Computed values

a-In-Ga-O (cation ratio In:Ga = 1:5), Ga atom (with a share of the trapped electrons; neighbours O at 1.90, 1.96 and 1.96 Å; nearest metal Ga at 2.48 Å; 2.41 Å from the defect) at interstitial H (charge -1; as a hydroxyl; nearest metals Ga at 2.4 Å, Ga at 2.5 Å, In at 2.6 Å, Ga at 3.0 Å and Ga at 3.1 Å); HSE06 on r2SCAN geometries (remark: such values missed their lab check; a learned potential made the glass; metals trap two of the electrons, and in HSE06 such forms are almost never as stable as charge +1); quadrupole coupling C_Q of ⁷¹Ga: -30.0 MHz; field-gradient asymmetry η: 0.43
a-Ga-Zn-O (cation ratio Ga:Zn = 5:1), Ga atom (bonded to 4 O at 1.79 to 1.88 Å) (the lower in coupling of 2 such), undefected host, quenched structure no. 8; LAK on r2SCAN geometries (remark: such values missed their lab check; a learned potential made the glass); quadrupole coupling C_Q of ⁷¹Ga: -18.5 MHz